First-principles data

monoclinic Sc5Al2N7 (C2/m) | PBEsol | calculated E_gap: 0.23 eV
trigonal LuYO3 (P3m1) | WC | harmonic average of the effective mass of holes over crystal directions: 0.900 m₀
tetragonal In6GaP5As2 (I4mm), biaxially strained by +2.4% in the (001) plane | PBEsol (remark: doubtful: the average over energy may be far from the value at the Fermi level itself, and can even change the other way) | density of electronic states g(E) within roughly 0.4 eV on either side of the Fermi level: 0.477 states/eV per atom
orthorhombic barium titanium oxide, biaxially strained by +3% in the (001) plane | PBE0 | calculated E_gap: 4.25 eV; vs lab value: unstrained BaTiO3 (tetragonal perovskite): band gap = 3.2 eV (approximate value)
tetragonal Sr2HfTiO6 (P4/mmm) | PBEsol | theoretical density: 6.463 g/cc | mean nearest-neighbor separation: 2.137 Å | a-axis length: 5.640 Å | lattice constant c: 4.019 Å | average distance from the Hf site to its 6 nearest neighbors: 2.035 Å
VW (I41/amd) | PBEsol | a-axis length: 6.135 Å | lattice constant c: 6.121 Å | theoretical density: 13.54 g/cc | mean nearest-neighbor separation: 2.655 Å | shortest W nearest-neighbour distance: 2.655 Å | d_max from W to its first coordination shell: 2.655 Å
trigonal Ag9Au5 (P3m1) | vdW-DF-C09 | density of electronic states g(E) within roughly 0.4 eV on either side of the Fermi level: 0.269 states/eV per atom
rhombohedral BiAsSTe2 (R3m) | PBE+D3(BJ) | enthalpy of formation: -0.11 eV/atom
rhombohedral MgCd3Zn3Se7 (R3m) | PBEsol | enthalpy of formation: -0.67 eV/atom
cubic HfPd (Pm-3m) | PBE (remark: doubtful: the cell isn't fully relaxed) | density of electronic states g(E) within roughly 0.2 eV on either side of the Fermi level: 0.447 states/eV per atom | mean Fermi speed: 5.262 10⁵ m/s
tetragonal titanium monoaluminide (P4/nmm), uniaxial [110] strain of +3% | LDA | density of electronic states g(E) within roughly 0.2 eV on either side of the Fermi level: 0.961 states/eV per atom
orthorhombic ZnGePAs (I2_12_12_1), uniaxial ε_[010] = +2%, ε_⊥ = 0 | PBE | strain energy: 2.759 meV atom⁻¹ | uniaxial stress (+ tensile, − compressive): 2.074 GPa
monoclinic YScGaN3 (C2/m), at the lattice parameters of YScAlN3 | MS2 | CBM effective mass: 0.35 m₀
Sr2NbAuO6 (Fm-3m) | r²SCAN | density of electronic states g(E) within roughly 0.2 eV on either side of the Fermi level: 0.255 states/eV per atom
1T-tin(IV) selenide, uniaxial [1-100] strain of -0.75% | GW (G0W0@PBEsol) | calculated E_gap: 0.68 eV; vs lab value: unstrained SnSe2 (P-3m1): band gap = 1.05 eV (approximate value)
orthorhombic InGa2PAs2 (Imm2), biaxially strained by -2% in the (001) plane | rSCAN | calculated direct gap E_g,dir: 0.833 eV
monoclinic ordered Ge0.5Si2.5N4 (Pm), biaxially strained by +1.5% in the (001) plane | HSE06@PBE | calculated E_gap: 5.33 eV
monoclinic GeSi2O6 (C2), biaxially strained by -1.5% in the (001) plane | HSE06@PBE | calculated direct gap E_g,dir: 6.877 eV
rhombohedral La4Ti3O12 (R-3), biaxially strained by -2.25% in the (0001) plane | PBEsol | strain energy: 13.81 meV atom⁻¹ | mean in-plane stress (negative in compression): -8.081 GPa
TiWS2Se2, ultrathin sheet | PBE (remark: doubtful) | electronic DOS g(E_F): 0.455 states/eV per atom
monoclinic vanadium(V) oxide arsenate (P2_1/c) | PBE+U | magnetic moment: 0.00 μB/atom
monoclinic HfTi3Si2Ge2 (Pm), under biaxial strain of -2.25% in the (001) plane, other dimensions fixed | PBEsol | density of electronic states g(E) within roughly 0.2 eV on either side of the Fermi level: 0.292 states/eV per atom | strain energy: 18.86 meV atom⁻¹ | mean in-plane stress (negative in compression): -8.858 GPa
cubic NbW (Pm-3m) | PBE | atomic volume: 16.9 Å³ per atom
2H-ScCuO2 (P6_3/mmc), under biaxial strain of +2.4% in the (10-10) plane, other dimensions fixed | PET-OMat-S+D3(BJ) (machine-learned potential) | lowest zone-center optical phonon frequency (negative if imaginary): 54.63 cm⁻¹
PtRu3GeSi3 (Pm), on the lattice of PtNi3GeSi3 | PBEsol | calculated E_gap: 0.00 eV
Li3Na (Fm-3m) | MACE-MPA-0 (machine-learned potential) | compression modulus: 11 GPa
monoclinic PtHgO2 (P2_1/c), uniaxial [010] strain of -2% | PBEsol | atomic volume: 14.8 Å³ per atom
monoclinic InGaAl2N4 (Pm) | GLLB-SC | calculated E_gap: 2.83 eV
trigonal SiSSe (P3m1), at the lattice parameters of GeSSe | optB88-vdW | Hill shear modulus: 20.62 GPa | modulus of elasticity (Hill average): 49.35 GPa | C11: 100.8 GPa | C12: 28.98 GPa | C13: 6.47 GPa
rhombohedral ordered Sn0.5Ge2.5N4 (R-3m) | HSE06@PBE | calculated E_gap: 2.17 eV
trigonal ScCu2InO4 (P-3m1), biaxially strained by +1.5% in the (0001) plane | PBEsol (remark: doubtful) | mean in-plane stress (negative in compression): 2.885 GPa
monoclinic SrYFe4O7 (C2) | r²SCAN | magnetic moment: 0.00 μB/atom